Calculated properties

compound & space group & method & remark & energy of mixing from NbAsO5 and TaAsO5 in the P4/nmm structure [meV/atom] \\
\hline
tetragonal ordered Ta0.5Nb0.5AsO5 & P4mm & SevenNet-0 (machine-learned potential) & doubtful: the cell and its end members may not have kept one structure & 1.934 \\